Simulation summary

baddeleyite (ZrO2), Mg atom occupying a Zr lattice site (MgZr), charge -2
functional: DFT (r2SCAN)
Bader charge of one O atom 2.0 Å from the defect center: -1.32 e
average partial charge from Bader analysis of 2 oxygen atoms 2.1 Å away from the defect center: -1.32 e
average partial charge from Bader analysis of 2 oxygen atoms 2.2 Å away from the defect center: -1.38 e
Bader charge of one O atom 2.3 Å from the defect center: -1.36 e
Bader charge of one O atom 2.5 Å from the defect center: -1.35 e
Bader charge of one Zr atom 3.2 Å from the defect center: 2.65 e

diamond cubic Si in #227, substitutional Cu atom (CuSi), net spin 0 μB at charge -1 and 1 μB at charge -2
functional: hybrid DFT (HSE06)
remark: the spin is unsure; such values missed their lab check
photoluminescence linewidth at 0 K for recombination of a valence-band hole with the defect in charge state -2: 0.11 eV

gaseous W(N2), name: (dinitrogen)tungsten
functional: ωB97M-V//ωB97X-D3(BJ)
remark: not checked against measurements; a ground state's spin is unsure; spin-contaminated
AEA: 0.78 eV
VDE of the anion: 0.88 eV

isolated neutral Ta–Tl diatomic system, lowest electronic state found, the interaction energy over the bare nuclei's repulsion
functional: scalar-relativistic r²SCAN
remark: not checked against measurements; lacks spin-orbit coupling, which matters here
screening function of the repulsive pair potential at 2 Å: 9.87e-05
screening function of the repulsive pair potential at 2.2 Å: 1.71e-05
screening function of the repulsive pair potential at 2.4 Å: -2.5e-05
screening function of the repulsive pair potential at 2.6 Å: -4.83e-05

the reaction Mo(EtCp)2* + O* → Mo(cyclo[C(CHCH3)CHCHCHCH])(EtCp)* + OH* on Mo(110)
functional: harmonic transition-state theory on r²SCAN+rVV10//rev-vdW-DF2
remark: the same calculation in rev-vdW-DF2 missed its lab check on barriers; the barrier may be too low, as DFT didn't follow the whole path
log10 k_fwd (s⁻¹ per site, unit coverages) at 200 °C: -9.8
log10 k_fwd (s⁻¹ per site, unit coverages) at 300 °C: -6.0
log10 k_fwd (s⁻¹ per site, unit coverages) at 400 °C: -3.3
log10 of the reverse rate coefficient in s⁻¹ per surface site at 300 °C, for unit coverages of the reacting species: -0.9

an intermediate of the gas-phase ligand exchange Ru(EtCp)2 + AlH3 → RuH(EtCp) + AlH2(EtCp), singlet, with both the old and the new bonds
functional: r²SCAN-D4//ωB97X-D3(BJ)
remark: not checked against measurements
enthalpy relative to the separated reactants at 298 K: -44.0 kJ/mol

3C-SiC in #216, H interstitial defect (H_{i}), charge -1, no free-carrier scattering, 1e20 defects/cm³
functional: r²SCAN + T-matrix and Boltzmann transport
remark: this method missed its lab check on dopants that give free carriers; the defect's scattering is probably a little low; may not be converged in the phonon mesh
relative decrease in lattice thermal conductivity κL at room temperature: 35 %
additional thermal resistivity at room temperature: 1.1 m K/kW

AlF* and CH3CH(CH2)CH3* formation from Al(CH3CH(CH2)CH3)F* on the CoAl(110) surface terminated by aluminum and cobalt
functional: harmonic transition-state theory on RPBE//rev-vdW-DF2
log10 of the forward rate coefficient in s⁻¹ at 200 °C: 6.7
log10 of the forward rate coefficient in s⁻¹ at 300 °C: 7.7
log10 of the forward rate coefficient in s⁻¹ at 400 °C: 8.3
log10 of the reverse rate coefficient in s⁻¹ per surface site at 300 °C, for unit coverages of the reacting species: 7.2

SiOCH model surface of methylated a-SiO2 (2.8 Si-CH3/nm², 1.4 OH/nm²), reaction O-H* + SiMe3Cl → O-SiMe3* + HCl (SiMe3Cl = chlorotrimethylsilane), 1.45 nm² cell, gas at 10 Pa
functional: transition-state theory on rev-vdW-DF2//r²SCAN+rVV10
remark: not checked against measurements; one patch of a glass that a learned potential made; the slab may have a lower form
Arrhenius-form activation energy for release of the gaseous product from the surface at 250 °C: 0.24 eV
log10[k_des(product) (s⁻¹)] at 250 °C: 12.6

low-density amorphous InGaZnO4 (5.24 g/cm³), 24 Zn atoms, defect-free, quenched sample 6
functional: r²SCAN with semicore states
remark: such values missed their lab check; a learned potential made the glass
average magnitude of the ⁶⁷Zn quadrupole coupling constant C_Q over all Zn atoms: 28.7 MHz
mean abs(C_Q) of ⁶⁷Zn (3 sites, Zn–O CN = 3): 51.9 MHz
mean abs(C_Q) of ⁶⁷Zn (18 sites, Zn–O CN = 4): 26.3 MHz
mean abs(C_Q) of ⁶⁷Zn (3 sites, Zn–O CN = 5): 19.7 MHz

solution-phase reaction HF + Ge(OH)2(SiH3)2 → GeF(OH)2(SiH3) + SiH4 (solvent: water), undissociated molecules at 1 mol/L in pure water, no explicit solvent
functional: PBE0-D3(BJ)/SMD//B3LYP-D4
remark: checked against only a few measurements; the continuum hydrates HF too weakly
Gibbs free energy of reaction at 25 °C: -56.6 kJ/mol

baddeleyite-type HfO2, B interstitial defect (B_{i}), charge +1, atom: Hf with 7 O at 2.04 to 2.19 Å and 1 B at 2.57 Å, 2.6 Å from the defect
functional: PBEsol ΔSCF on r²SCAN geometries
remark: such values missed their lab check, which had only other elements; the frozen core may make Hf's shifts 10 to 20% too large
Hf 4f core-level binding energy shift from the defect-free crystal: 0.36 eV

breaking of the silicon–oxygen bond of Si(OSiH3)2F-OSiH3, a cluster mimicking SiO2, by the F⁻ anion with the NH4⁺ cation in water, 3 further explicit waters, etchant at 1 mol/L, its parts already together, associative path
functional: r²SCAN-D4/SMD//B3LYP-D4
remark: this method missed its lab check
Gibbs free energy of the third intermediate (adduct) relative to the separated reactants at 25 °C: 49.8 kJ/mol
Gibbs free energy change from the separated reactants to the fourth intermediate (an adduct) at 25 °C: 47.7 kJ/mol
relative Gibbs energy of TS4 (Si-O bond breaking, 25 °C, separated reactants set to zero): 56.1 kJ/mol
free energy of the product complex with respect to the isolated reactants at 25 °C: 14.7 kJ/mol

gas-phase dissociative ionization e⁻ + Mo(NtBu)H2 → Mo(NtBu)H⁺ + H + 2 e⁻
functional: B2GP-PLYP-D3(BJ)//ωB97X-D3(BJ)
remark: not checked against measurements; spin-contaminated
thermochemical threshold Eth(0 K): 9.25 eV

uncovered (0001) face of ruthenium, W atom (in Cl3W; bonded to 3 Cl, and to 3 Ru of the surface) of reacted WCl5 (split into Cl3W (on Ru) and 2 × Cl (on Ru)), coverage 0.99 per nm²
functional: RPBE ΔSCF on r²SCAN+rVV10 geometries
remark: its lab check passed, but had no case like this; its calibration, in a metal, may not carry over; other products may be lower; less sure for a transition metal in a compound
W 4f7/2 binding energy (referenced to the Fermi level, calibrated to one measured line): 32.00 eV

an isolated pair of neutral Rh and La atoms, lowest electronic state found, classical scattering by the repulsive part of the potential, La striking Rh at rest, by laboratory energy
functional: scalar-relativistic r²SCAN
remark: not checked against measurements
nuclear contribution to the stopping cross section at 235 eV: 567 eV Å²
nuclear contribution to the stopping cross section at 705 eV: 1170 eV Å²
nuclear contribution to the stopping cross section at 2350 eV: 2280 eV Å²
nuclear contribution to the stopping cross section at 7050 eV: 3740 eV Å²

I loss from SiI3N(CH3)2* to give SiI2N(CH3)2* and I* on Si-terminated C49-TiSi2(021) (a axis shortest, b axis longest)
functional: harmonic transition-state theory on RPBE//rev-vdW-DF2
log10 of the reverse rate coefficient in s⁻¹ per surface site at 300 °C, for unit coverages of the reacting species: 3.9
log10 of the reactive uptake coefficient per gas-surface collision at T = 300 °C: -11.9

amorphous Ga-Zn oxide (Ga:Zn = 2:1), Ga atom (bonded to 4 O; 2.36 Å from the defect) at interstitial H (charge +1; as a hydroxyl; nearest metals Zn at 2.3 Å, Ga at 2.4 Å, Zn at 2.6 Å, Zn at 2.8 Å and Ga at 3.1 Å)
functional: HSE06 on r²SCAN geometries
remark: such values missed their lab check; a learned potential made the glass
⁷¹Ga quadrupole coupling C_Q (eQV_zz/h): 17.5 MHz

amorphous Ta2O5 with 4.7 OH per nm², reaction [C6H6N]* + MoCl5 → Cl* + [C6H6N]MoCl4 at a full inhibitor layer of aniline (bound by aniline + OH* → C6H6N* + H2O; 3.9 per nm²), less one molecule per cell,, 1.27 nm² cell, gas at 10 Pa
functional: transition-state theory on rev-vdW-DF2//r²SCAN+rVV10
remark: not checked against measurements; an unconfirmed saddle; one patch of a glass that a learned potential made; the slab has a lower form; with estimated vibrations
log10 of the fraction of impinging molecules that react at 400 °C: -4.5

wurtzite Al0.75Sc0.25N with Si on 6.25% of the cation sites and compensating vacancies on 2.08% of the cation sites, (0001) film at 0% biaxial strain, one quasi-random Al32Sc12Si3N48 cell, single domain
functional: DFT (PBEsol)
remark: the same calculation in r2SCAN+rVV10 missed its lab check
piezoelectric charge constant d33,f of a clamped film, perpendicular to the film plane: 10.90 pm/V

θ-CuAl2 in #140, In atom occupying a Cu lattice site (InCu)
functional: RPBE
remark: not checked against measurements
relaxation volume: 18.8 Å^3
formation energy sensitivity to equibiaxial tensile strain in the (001) plane, ∂E_form/∂ε: -112 meV/%
slope of defect formation energy vs. axial tensile strain, uniaxial stress in the [100] direction: -36 meV/%

β-Ga2O3 in #12, Co atom occupying a Ga lattice site (CoGa), in its lowest form at each charge
functional: DD-r²SCAN
remark: the spin is unsure; not checked against measurements
ε(+/0) − Ev: 1.28 eV
∂(ε(+1/0) − E_VBM)/∂P: 12 meV/GPa
pressure coefficient of the depth of the (+1/0) charge transition level below the conduction band edge: 33 meV/GPa

isolated neutral Te–Xe diatomic system, lowest electronic state found, spin-unrestricted
functional: scalar-relativistic PBE0
remark: unlike r2SCAN's
2M_S at R = 0.6 Å: 2
2M_S at R = 0.9 Å: 2

cubic W in #229, F interstitial migration, path: the lowest for long-range travel
functional: DFT (r2SCAN)
migration barrier Em: 0.37 eV

amorphous In-Ga-Zn oxide (In:Ga:Zn = 1:2:1), In atom (with a share of the trapped electrons; neighbours O at 2.10, 2.16 and 2.35 Å; nearest metal Zn at 2.76 Å; 2.58 Å from the defect) at interstitial H (charge -1; as a hydroxyl; nearest metals Ga at 2.4 Å, Zn at 2.5 Å, Zn at 2.5 Å, In at 2.6 Å and Ga at 2.8 Å)
functional: DFT (r2SCAN)
remark: not checked against measurements; a learned potential made the glass; metals trap two of the electrons, and in HSE06 such forms are almost never as stable as charge +1; without the cell's charged background, about 0.2 eV higher per unit of positive charge; with the core hole its sign may differ
initial-state In 1s core-level binding energy shift relative to the In average in the defect-free film: 0.22 eV
initial-state indium 1s core-electron binding energy minus that of the same atom without the defect: 0.18 eV

orthorhombic Ca4Ni4Ge3 in #63, r2SCAN structure, axes a < b < c
functional: r²SCAN + Boltzmann transport with a constant relaxation time
remark: this method missed its lab check on Hall coefficients for a constant mean free path; so anisotropic that a polycrystal's value can lie far from the mean
initial slope dρ_H/dB of the ordinary Hall resistivity for B ∥ a at 295 K (negative if electron-like): -15.8 ×10⁻¹⁰ m³/C
weak-field ordinary Hall coefficient at 295 K with the magnetic field along the b axis: 1.94 ×10⁻¹⁰ m³/C
ordinary part of the weak-field Hall coefficient at 295 K for H//c (RH < 0 if electron-like): 0.934 ×10⁻¹⁰ m³/C
ordinary Hall effect (OHE) coefficient averaged over orientations at 295 K (weak field, negative for electrons): -4.30 ×10⁻¹⁰ m³/C

EtOH adsorbed on a free monolayer of h-BN, coverage 0.74 per nm², intact
functional: HSE06-D3//r²SCAN+rVV10
remark: not checked against measurements
E_slab+ads − E_slab − E_ads,free: -0.27 eV

LuNiAl4 in Cmcm, r2SCAN structure, axes a < c < b
functional: LAK + Boltzmann transport with a constant relaxation time
remark: the same calculation in r2SCAN missed its lab check on Hall coefficients for a constant mean free path; so anisotropic that a polycrystal's value can lie far from the mean
initial slope dρ_H/dB of the ordinary Hall resistivity for B ∥ a at 295 K (negative if electron-like): 1.41 ×10⁻¹⁰ m³/C
weak-field ordinary Hall coefficient at 295 K with the magnetic field along the b axis: 1.16 ×10⁻¹⁰ m³/C
ordinary part of the weak-field Hall coefficient at 295 K for H//c (RH < 0 if electron-like): 0.685 ×10⁻¹⁰ m³/C
ordinary Hall effect (OHE) coefficient averaged over orientations at 295 K (weak field, negative for electrons): 1.08 ×10⁻¹⁰ m³/C

amorphous In-Ga-Zn-O (In:Ga:Zn = 1:3:2), Ga atom (neighbours O at 1.83, 1.85, 1.95 and 1.96 Å; nearest metal Zn at 2.91 Å; 7.13 Å from the defect) at an O vacancy holding one H (charge 0; as H on metal; the missing O was bonded to 2 Ga and 1 Zn; nearest metals Ga at 1.9 Å, Zn at 1.9 Å, Ga at 2.5 Å, Ga at 3.2 Å and In at 3.4 Å)
functional: HSE06 on r²SCAN geometries
remark: not checked against measurements; a learned potential made the glass; this method's Ga and In couplings were 30 to 70% too small in two measured radicals; the isotropic part lacks core polarization; this form is never the stable one in HSE06
⁶⁹Ga isotropic hyperfine coupling constant: 40.2 MHz
smallest-magnitude ⁶⁹Ga A-tensor principal value: 38.7 MHz
intermediate-magnitude ⁶⁹Ga A-tensor principal component: 38.9 MHz
⁶⁹Ga hyperfine tensor eigenvalue of greatest magnitude: 43.0 MHz

wurtzite Al0.83Sc0.17N with Gd on 4.17% of the cation sites, stress-free, one quasi-random Al38Sc8Gd2N48 cell, lowest unconstrained path found for polarization reversal in 48 formula units
functional: HSE06 on r²SCAN+rVV10 geometries
remark: not checked against measurements
ferroelectric switching energy barrier: 69.1 meV per formula unit

aqueous reaction H2O + [PH(O)2(OPH(O)(OH))]⁻ → PH(O)(OH)2 + [PH(O)2(OH)]⁻, undissociated molecules at 1 mol/L in pure water, no explicit solvent
functional: DLPNO-CCSD(T)/CBS//B3LYP-D4 plus ωB97M-V/SMD solvation
remark: checked against only a few measurements
Gibbs free energy of reaction at 25 °C: -0.1 kJ/mol

Ga-substituted polar orthorhombic Hf0.5Zr0.5O2 with Ga on 6.25% of cation sites and 1.56% of the O sites vacant to compensate it, (111) film at -1% biaxial strain, one quasi-random Hf15Zr15Ga2O63 cell, single domain, axis 1 the long one and 3 along the polarization as counted from fluorite
functional: r²SCAN+rVV10
remark: not checked against measurements
C44: 77 GPa
C55: 65 GPa
C66: 107 GPa